Computed values

| Crystal | System | Method | Remark | Smallest bonded Mo–Mo distance [angstrom] | Maximum Mo–Mo bond length [angstrom] | Length of the shortest molybdenum–carbon bond to the adsorbate [angstrom] | Maximum bond length r_max(Mo–C_ads) [angstrom] | Distance from surface Mo to the bonded Co atom of the adsorbate [angstrom] |
|---|---|---|---|---|---|---|---|---|
| clean Mo(110) | surface Mo atom (bonded to 10 Mo, and to 3 C and Co of the adsorbate; 0.5 Å above the adsorbate-free surface's top heavy atom) beside intact adsorbed dicobalt hexacarbonyl tert-butylacetylene, surface coverage 0.65 nm⁻² | r2SCAN+rVV10 | partly dissociated, with a bond stretched by over 18% | 2.78 | 3.44 | 2.08 | 2.22 | 2.65 |